At the r²SCAN+rVV10 level, an m-Hf₀.₅Zr₀.₅O₂ (111) slab in vacuum (P21/c, 5 cation layers) (3 HCl adsorbed on each side of the slab per 49 Å² cell, alternating Hf and Zr cation planes) (remark: not checked against measurements) shows a surface stress along the cell's 7.29 Å edge (positive if tensile) of -1.04 N/m, a surface stress perpendicular to the cell's 7.29 Å edge (positive if tensile) of -2.08 N/m and a magnitude of the shear surface stress along the cell's 7.29 Å edge of 1.09 N/m.